{"formula": "m-hafnium dioxide", "case": "complex formed by an Y atom occupying a Hf lattice site and a Zr atom occupying a Hf lattice site, q = -1", "xc": "DFT (r2SCAN)", "remark": "such values missed their lab check, which had only other elements", "initial-state Hf 4f binding-energy shift from the perfect crystal (one atom 2.7 Å from the defect's centre) [eV]": -0.26}